Compound, Symmetry, Case, Theory, Specific surface energy [J/m²]
tetragonal TaNiPt2, #139, "(112) face, spin polarisation off", r2SCAN, 2.3